Calculations on C6H9N3Se2 (space group P21) with optB88-vdW (remark: doubtful: it includes the strain energy of another functional's geometry) yield a heat of formation of -0.01 eV atom⁻¹.
With PET-MAD-S 1.6 (machine-learned potential), we obtain for In2Ga2N3As (space group Pm) a Hill shear modulus of 28.42 GPa, a modulus of elasticity (Hill average) of 76.76 GPa, a Poisson's ratio (Hill) of 0.350, a longitudinal wave velocity of the polycrystalline aggregate of 4.676 km s⁻¹, a S-wave velocity of the polycrystalline material of 2.244 km s⁻¹ and an elastic-constant Debye temperature T_D of 287.3 K.
Calculations on Be2Pb5S5Se2 (space group Cm) with r2SCAN yield a calculated bandgap energy of 1.01 eV.
With HSE12s, we obtain for Mg2Sc6O (space group Fm-3m) a V/N of 21.0 Å^3/atom.
Calculations on TiMoCo6 (space group P-6m2) (at a pressure of 8 GPa) with r2SCAN yield a DOS within ~0.2 eV of E_F of 0.766 states/eV per atom.
Calculations on GaAl7P2As6 (space group Pm) with PET-MAD-S 1.6+D3(BJ) (machine-learned potential) yield a V/N of 22.0 Å^3/atom.
With evGW@r2SCAN, we obtain for Sc2SSe2 (space group C2/m) a calculated lowest direct bandgap of 3.302 eV.
With PBEsol, we obtain for AuSnBi (space group Cm) a mean distance between the gold site and the 6 closest atoms of 2.944 Å.